| Formula | Symmetry | Functional | Remark | ΔH_mix relative to HgZnSeTe (R3m) and HgZnSeS (R3m) [meV per atom] |
|---|---|---|---|---|
| Zn2Hg2Se2TeS | R3m | PBEsol+D3(BJ) | doubtful: the cell and its end members may not have kept one structure | 18.08 |